Relaxed structures from a DFT study of N on Si's site at the C core of the 30° Shockley partial in SiC (F-43m)

They can include metastable forms and reference structures, such as a clean host or a free molecule. Learned potentials proposed many of the starting structures, and made any amorphous part.

The defect in the dipole's cell (C288NSi287, net moment 1 μB), relaxed in r2SCAN:
576
Lattice="16.4965 -15.1155 0.7512 15.6266 15.1155 -0.6638 0 0 12.3218" pbc="T T T"
C 9.606 7.222 -0.267
Si 20.341 5.35 -0.171
C 20.322 7.231 -0.178
Si 11.404 7.851 -0.187
Si 22.089 7.873 -0.236
C 11.424 9.747 -0.168
C 16.853 2.196 -0.053
Si 13.27 2.824 -0.087
Si 18.617 2.831 -0.08
C 13.223 4.711 -0.139
C 18.573 4.715 -0.126
Si 15.005 5.339 -0.121
C 14.99 7.227 -0.134
Si 16.771 7.856 -0.133
C 16.78 9.747 -0.111
Si 13.222 10.371 -0.111
Si 18.561 10.38 -0.134
C 18.596 12.278 -0.086
Si 11.637 0.3 0.036
Si 16.933 0.31 0.032
C 13.273 12.263 -0.042
Si 15.075 12.899 -0.027
C 9.921 -0.356 0.108
Si 9.965 -2.239 0.222
Si 20.633 -2.191 0.181
C 22.521 -5.34 0.323
C 8.235 -2.935 0.344
C 24.322 -2.763 0.334
C 6.455 -5.372 0.439
Si 8.235 -4.775 0.352
Si 24.315 -4.685 0.39
Si 4.74 -2.171 0.499
C 4.899 -0.194 0.575
Si 26.151 -2.174 0.651
Si 3.12 0.356 0.689
C 31.697 -0.32 0.834
Si 29.939 0.318 0.891
C 3.245 2.231 0.919
C 26.306 -0.285 0.951
Si 5.068 2.801 1.029
Si 26.525 2.897 1.133
C 5.111 4.696 1.072
C 26.545 4.77 1.165
Si 6.909 5.314 1.205
Si 8.71 7.871 1.247
C 8.801 2.148 1.349
C 24.753 2.349 1.253
C 10.529 4.703 1.338
Si 22.994 5.394 1.281
C 22.981 7.264 1.285
C 7.359 -0.47 1.359
Si 10.575 2.813 1.4
Si 21.272 2.847 1.399
C 15.904 4.711 1.427
C 21.236 4.731 1.361
Si 12.317 5.336 1.385
Si 17.678 5.342 1.414
C 12.307 7.227 1.367
C 17.659 7.227 1.403
Si 14.096 7.854 1.404
Si 19.433 7.857 1.372
C 14.111 9.745 1.428
C 19.431 9.74 1.39
Si 15.899 10.375 1.44
C 23.089 -0.31 1.49
C 14.179 2.195 1.476
C 19.516 2.205 1.464
Si 15.951 2.825 1.475
C 15.947 12.266 1.498
Si 17.739 12.904 1.478
C 12.508 -0.323 1.614
C 17.843 -0.32 1.585
Si 8.998 0.276 1.603
Si 14.27 0.31 1.581
Si 19.599 0.319 1.551
Si 24.729 0.529 1.589
C 14.408 -12.901 1.69
Si 16.192 -12.273 1.67
C 16.234 -10.383 1.733
Si 18.021 -9.757 1.747
Si 16.219 -4.72 1.742
C 16.17 -2.835 1.69
Si 12.599 -2.208 1.704
Si 17.941 -2.205 1.686
Si 12.691 -9.734 1.778
C 12.689 -7.853 1.795
C 18.033 -7.867 1.77
Si 14.464 -7.23 1.767
Si 19.823 -7.247 1.807
C 19.813 -5.353 1.786
C 14.444 -5.346 1.754
Si 10.881 -4.726 1.81
Si 21.599 -4.716 1.833
C 10.842 -2.845 1.773
C 21.557 -2.826 1.766
Si 23.335 -2.16 1.785
C 23.418 -7.891 1.928
Si 9.13 -7.233 1.886
C 9.113 -5.358 1.893
Si 7.353 -2.278 1.862
C 25.221 -5.332 1.967
Si 5.57 -4.741 1.993
C 5.582 -2.86 2.013
Si 27.028 -4.726 2.111
C 27.069 -2.833 2.185
C 2.255 -0.316 2.234
Si 5.826 0.304 2.185
Si 28.888 -2.215 2.257
Si 0.477 0.316 2.304
C 29.036 -0.32 2.408
Si 27.302 0.326 2.499
C 6.002 2.17 2.561
C 27.381 2.228 2.642
Si 25.659 5.392 2.726
Si 7.828 2.754 2.809
Si 23.891 2.95 2.821
C 7.82 4.669 2.782
C 23.876 4.803 2.809
C 9.611 7.231 2.814
Si 22.092 7.874 2.841
C 22.164 2.225 2.938
C 13.222 4.708 2.942
Si 9.612 5.324 2.85
Si 20.343 5.351 2.908
C 14.989 7.225 2.947
C 20.323 7.233 2.9
Si 11.406 7.857 2.894
Si 16.77 7.853 2.948
C 11.423 9.753 2.912
Si 18.558 10.37 2.949
Si 22.224 0.332 3.04
C 11.489 2.186 2.978
C 16.855 2.197 3.026
Si 13.27 2.821 2.998
Si 18.619 2.831 2.999
C 18.574 4.716 2.953
Si 15.004 5.337 2.96
C 16.778 9.742 2.97
Si 13.22 10.374 2.971
C 13.265 12.266 3.04
C 18.601 12.262 2.996
C 15.185 -0.32 3.128
C 20.486 -0.311 3.119
Si 11.588 0.303 3.141
Si 16.941 0.31 3.11
Si 15.066 12.899 3.053
C 17.07 -12.905 3.2
Si 13.533 -12.264 3.25
Si 18.86 -12.272 3.219
C 13.505 -2.838 3.244
Si 15.267 -2.206 3.217
C 9.803 -0.342 3.228
C 13.568 -10.373 3.303
C 18.909 -10.383 3.291
Si 15.349 -9.749 3.282
C 15.355 -7.86 3.304
Si 11.8 -7.23 3.347
Si 17.137 -7.236 3.307
C 11.78 -5.352 3.337
C 17.12 -5.348 3.292
Si 13.548 -4.721 3.294
Si 18.902 -4.724 3.309
C 18.854 -2.836 3.252
Si 9.944 -2.218 3.316
Si 20.629 -2.196 3.266
Si 20.707 -9.77 3.353
C 10.028 -7.857 3.401
C 20.726 -7.872 3.363
Si 22.519 -7.241 3.439
C 22.523 -5.332 3.402
Si 8.216 -4.731 3.447
C 24.332 -2.75 3.41
C 6.452 -5.365 3.517
Si 24.319 -4.678 3.469
C 8.182 -2.82 3.453
Si 4.765 -2.238 3.611
Si 26.181 -2.184 3.728
C 4.941 -0.348 3.719
Si 3.155 0.308 3.802
C 31.676 -0.321 3.91
C 26.423 -0.316 4.042
Si 29.92 0.318 3.976
Si 24.776 0.529 3.954
C 3.267 2.202 3.994
Si 5.078 2.819 4.082
Si 26.539 2.906 4.218
C 5.108 4.712 4.151
C 26.549 4.777 4.247
C 24.782 2.344 4.339
Si 6.91 5.321 4.28
Si 8.71 7.875 4.326
C 8.757 2.129 4.432
C 10.521 4.694 4.419
C 21.233 4.729 4.44
Si 22.992 5.392 4.367
C 12.303 7.223 4.446
C 22.981 7.257 4.364
C 19.512 2.204 4.545
Si 10.557 2.798 4.482
Si 21.267 2.846 4.481
C 15.904 4.71 4.507
Si 12.313 5.331 4.466
Si 17.678 5.338 4.494
C 17.657 7.222 4.484
Si 19.431 7.848 4.453
Si 14.092 7.85 4.484
C 14.106 9.74 4.507
C 19.427 9.727 4.473
Si 15.892 10.369 4.52
C 23.198 -0.273 4.595
Si 14.284 0.309 4.649
Si 19.587 0.318 4.641
C 14.185 2.195 4.556
Si 15.954 2.825 4.555
C 15.935 12.258 4.574
Si 17.721 12.895 4.556
C 12.534 -0.326 4.673
C 17.834 -0.32 4.67
C 14.4 -12.901 4.771
Si 16.186 -12.272 4.752
C 16.232 -10.381 4.814
Si 18.019 -9.753 4.831
Si 14.464 -7.229 4.849
C 14.443 -5.345 4.838
Si 16.218 -4.72 4.824
C 10.855 -2.856 4.837
C 16.168 -2.835 4.774
C 21.574 -2.811 4.846
Si 12.608 -2.211 4.776
Si 17.938 -2.206 4.77
Si 8.932 0.261 4.826
Si 12.694 -9.73 4.86
C 18.034 -7.863 4.852
C 12.689 -7.85 4.879
Si 19.824 -7.241 4.891
C 9.123 -5.382 4.948
C 19.817 -5.347 4.868
Si 10.885 -4.735 4.882
Si 21.606 -4.707 4.914
Si 23.365 -2.141 4.873
C 23.419 -7.885 5.006
Si 9.133 -7.247 4.952
C 25.22 -5.329 5.047
Si 5.572 -4.771 5.087
C 5.578 -2.906 5.129
Si 7.337 -2.3 5.094
Si 27.025 -4.725 5.197
C 27.063 -2.833 5.278
Si 28.88 -2.208 5.344
C 2.2 -0.325 5.306
Si 0.453 0.314 5.375
Si 5.725 0.289 5.357
C 29.012 -0.313 5.508
Si 27.255 0.339 5.598
C 5.962 2.174 5.626
C 7.344 -0.494 5.666
C 27.38 2.233 5.728
Si 25.654 5.393 5.81
Si 7.8 2.76 5.886
Si 23.896 2.908 5.891
C 7.81 4.672 5.859
C 23.879 4.781 5.886
Si 9.606 5.323 5.929
C 9.609 7.229 5.893
Si 22.091 7.854 5.922
C 22.161 2.226 6.014
C 13.223 4.71 6.022
C 18.572 4.711 6.035
Si 15.004 5.336 6.04
Si 20.34 5.344 5.99
C 14.986 7.222 6.027
C 20.321 7.221 5.981
Si 16.766 7.848 6.029
Si 11.405 7.854 5.974
C 11.423 9.748 5.992
Si 13.218 10.37 6.05
Si 18.546 10.358 6.028
Si 22.258 0.343 6.103
C 11.501 2.186 6.054
C 16.853 2.195 6.108
Si 13.273 2.825 6.075
Si 18.617 2.828 6.081
C 16.769 9.733 6.05
C 18.565 12.241 6.075
C 13.266 12.261 6.118
Si 15.064 12.897 6.133
C 15.172 -0.32 6.216
C 20.502 -0.306 6.183
Si 11.666 0.301 6.207
Si 16.934 0.309 6.195
C 17.067 -12.906 6.276
Si 13.531 -12.265 6.334
Si 18.864 -12.28 6.295
C 13.496 -2.833 6.332
C 18.857 -2.835 6.332
Si 15.262 -2.205 6.302
Si 20.633 -2.191 6.343
C 9.974 -0.36 6.281
C 13.569 -10.374 6.384
C 18.911 -10.389 6.368
Si 20.707 -9.772 6.435
Si 15.349 -9.75 6.365
C 15.356 -7.861 6.385
C 20.725 -7.874 6.447
Si 11.795 -7.226 6.431
Si 17.138 -7.237 6.389
C 11.771 -5.345 6.425
C 17.122 -5.349 6.373
Si 13.543 -4.718 6.378
Si 18.905 -4.724 6.391
Si 9.984 -2.25 6.391
C 10.019 -7.847 6.489
Si 22.518 -7.244 6.52
C 22.521 -5.335 6.484
Si 8.249 -4.816 6.521
C 8.272 -2.997 6.515
C 24.323 -2.76 6.495
C 6.464 -5.404 6.595
Si 24.316 -4.682 6.551
Si 4.704 -2.245 6.685
Si 26.152 -2.173 6.811
C 4.733 -0.349 6.777
Si 3.048 0.307 6.896
C 31.679 -0.323 6.993
C 26.308 -0.284 7.111
Si 29.929 0.318 7.05
C 3.242 2.199 7.081
Si 5.063 2.803 7.161
C 5.105 4.697 7.238
Si 26.525 2.897 7.295
C 26.544 4.77 7.328
C 7.367 -0.51 7.389
C 24.753 2.35 7.415
Si 6.907 5.314 7.362
Si 22.994 5.39 7.444
Si 8.709 7.871 7.407
C 8.784 2.145 7.489
C 10.525 4.701 7.495
C 21.235 4.728 7.522
Si 12.313 5.333 7.545
C 12.303 7.224 7.527
C 22.981 7.258 7.451
Si 19.43 7.844 7.532
C 19.426 9.721 7.548
C 14.179 2.194 7.639
C 19.516 2.203 7.626
Si 10.564 2.81 7.553
Si 15.951 2.823 7.636
Si 21.272 2.845 7.56
C 15.902 4.708 7.588
Si 17.676 5.336 7.575
C 17.655 7.218 7.564
Si 14.091 7.85 7.565
C 14.102 9.739 7.589
Si 15.888 10.365 7.601
Si 17.711 12.887 7.642
C 17.844 -0.32 7.747
C 23.089 -0.31 7.651
Si 8.99 0.269 7.732
Si 14.274 0.31 7.75
Si 19.6 0.318 7.713
Si 24.73 0.53 7.75
C 15.926 12.254 7.659
Si 16.189 -12.274 7.834
Si 17.942 -2.206 7.849
C 12.515 -0.322 7.789
C 14.404 -12.902 7.851
C 16.234 -10.383 7.895
Si 18.023 -9.762 7.914
Si 12.69 -9.734 7.94
C 18.034 -7.871 7.935
Si 14.464 -7.231 7.929
C 14.444 -5.346 7.916
Si 16.219 -4.72 7.904
C 10.844 -2.843 7.949
C 16.171 -2.835 7.853
C 21.558 -2.826 7.928
Si 12.601 -2.206 7.872
Si 23.335 -2.16 7.947
C 12.689 -7.853 7.958
Si 19.824 -7.252 7.976
C 19.814 -5.357 7.952
Si 10.88 -4.726 7.98
Si 21.599 -4.717 7.996
Si 7.349 -2.305 7.988
C 23.417 -7.89 8.088
Si 9.13 -7.238 8.057
C 9.116 -5.366 8.073
C 25.22 -5.332 8.128
Si 5.576 -4.783 8.146
C 5.592 -2.93 8.157
Si 5.803 0.247 8.241
Si 27.026 -4.727 8.272
C 27.066 -2.833 8.347
Si 28.885 -2.216 8.419
C 2.172 -0.335 8.419
Si 0.438 0.311 8.477
C 29.033 -0.321 8.572
Si 27.3 0.325 8.662
C 6 2.114 8.688
C 27.38 2.227 8.804
C 7.814 4.658 8.936
Si 25.659 5.392 8.891
Si 7.814 2.741 8.953
Si 23.891 2.95 8.984
C 23.876 4.803 8.973
Si 9.606 5.319 9.008
C 9.608 7.226 8.974
Si 22.092 7.872 9.007
C 11.479 2.187 9.136
C 22.164 2.225 9.101
C 13.218 4.706 9.103
C 18.574 4.714 9.115
Si 15.001 5.333 9.121
Si 20.342 5.35 9.07
C 14.984 7.22 9.108
C 20.322 7.231 9.063
Si 16.765 7.846 9.108
Si 11.403 7.854 9.054
C 16.769 9.73 9.129
C 11.42 9.75 9.074
Si 13.216 10.371 9.132
Si 18.546 10.353 9.105
C 18.578 12.229 9.149
Si 22.224 0.332 9.202
C 16.855 2.196 9.187
Si 13.264 2.819 9.157
Si 18.618 2.83 9.161
C 13.26 12.263 9.203
Si 15.06 12.896 9.217
C 15.186 -0.321 9.294
C 20.486 -0.312 9.281
Si 11.566 0.308 9.303
Si 16.942 0.31 9.274
C 17.063 -12.909 9.362
Si 13.532 -12.265 9.412
Si 18.865 -12.293 9.383
Si 15.348 -9.75 9.444
C 13.505 -2.838 9.41
C 18.854 -2.836 9.414
Si 15.268 -2.206 9.381
Si 20.629 -2.197 9.428
C 9.756 -0.325 9.392
C 13.568 -10.374 9.464
C 18.911 -10.4 9.456
Si 20.714 -9.803 9.529
C 15.355 -7.861 9.465
C 20.729 -7.893 9.535
Si 11.799 -7.23 9.511
Si 17.137 -7.238 9.468
C 11.781 -5.351 9.503
C 17.12 -5.349 9.453
Si 13.549 -4.721 9.457
Si 18.903 -4.725 9.472
Si 9.924 -2.201 9.481
C 10.028 -7.857 9.57
Si 22.519 -7.252 9.603
C 22.523 -5.339 9.565
Si 8.203 -4.71 9.617
Si 24.318 -4.682 9.631
C 8.153 -2.777 9.622
C 24.331 -2.753 9.572
C 4.83 -0.47 9.633
C 6.45 -5.369 9.685
Si 4.737 -2.287 9.716
Si 26.18 -2.186 9.89
Si 3.161 0.277 9.949
C 31.661 -0.324 10.086
Si 29.912 0.317 10.145
Si 24.776 0.528 10.116
C 26.422 -0.317 10.205
C 3.269 2.167 10.157
Si 5.093 2.69 10.255
C 5.124 4.633 10.333
Si 26.539 2.905 10.38
C 26.55 4.775 10.409
Si 6.907 5.292 10.444
C 24.782 2.344 10.501
Si 22.992 5.396 10.531
C 22.98 7.265 10.531
Si 8.707 7.865 10.487
C 8.747 2.152 10.591
Si 10.552 2.803 10.64
Si 21.268 2.848 10.644
C 10.518 4.695 10.579
C 21.234 4.732 10.603
Si 12.311 5.331 10.627
C 12.302 7.222 10.607
C 17.657 7.223 10.644
Si 14.092 7.85 10.645
Si 19.431 7.852 10.615
C 19.427 9.732 10.633
C 14.18 2.195 10.715
C 19.512 2.205 10.706
Si 15.951 2.824 10.715
C 15.904 4.71 10.668
Si 17.678 5.339 10.655
C 14.107 9.741 10.668
Si 15.895 10.369 10.679
C 15.94 12.259 10.736
Si 17.731 12.895 10.713
C 12.517 -0.325 10.832
C 17.835 -0.32 10.831
C 23.198 -0.274 10.757
Si 14.274 0.309 10.809
Si 19.588 0.319 10.802
C 14.398 -12.902 10.933
Si 16.185 -12.273 10.913
C 16.169 -2.835 10.935
Si 12.599 -2.21 10.936
Si 17.939 -2.205 10.931
C 16.231 -10.382 10.975
Si 18.019 -9.756 10.99
Si 12.694 -9.732 11.021
C 12.691 -7.851 11.04
C 18.033 -7.866 11.012
Si 14.465 -7.23 11.01
C 19.817 -5.351 11.029
C 14.444 -5.346 10.998
Si 10.881 -4.728 11.043
Si 16.218 -4.721 10.985
C 10.842 -2.848 10.997
C 21.574 -2.813 11.007
Si 23.364 -2.143 11.035
Si 8.863 0.31 11.003
Si 9.13 -7.235 11.117
Si 19.825 -7.248 11.053
C 9.115 -5.363 11.114
Si 21.605 -4.71 11.076
C 23.416 -7.904 11.169
C 25.218 -5.336 11.209
Si 5.566 -4.754 11.245
C 5.552 -2.877 11.274
Si 7.265 -2.2 11.268
Si 27.024 -4.729 11.358
C 27.062 -2.835 11.441
Si 28.88 -2.21 11.508
C 2.225 -0.327 11.47
Si 0.468 0.313 11.536
C 29.01 -0.315 11.676
Si 27.254 0.337 11.763
N 5.863 0.423 11.862
C 5.976 1.997 11.866
C 27.38 2.232 11.89
C 7.152 -0.311 11.99
C 7.8 4.648 12.028
C 23.88 4.782 12.047
Si 25.655 5.394 11.969
Si 7.812 2.728 12.082
Si 23.896 2.909 12.052
Si 9.604 5.313 12.093
C 11.494 2.187 12.213
C 22.161 2.226 12.175
C 20.503 -0.306 12.344
Si 22.258 0.343 12.264
C 17.072 -12.906 12.435
Si 18.869 -12.277 12.447
C 15.169 -0.32 12.373
Si 13.531 -12.265 12.496
C 13.569 -10.375 12.545
C 18.911 -10.388 12.523
Si 15.348 -9.75 12.525
C 15.356 -7.861 12.546
Si 17.137 -7.237 12.548
C 17.122 -5.349 12.533
Si 13.544 -4.718 12.536
Si 18.904 -4.723 12.55
C 13.495 -2.834 12.488
C 18.857 -2.834 12.492
Si 15.261 -2.205 12.46
Si 20.713 -9.793 12.589
C 20.727 -7.887 12.604
C 10.02 -7.845 12.646
Si 11.796 -7.226 12.59
C 11.772 -5.345 12.581
Si 22.518 -7.251 12.679
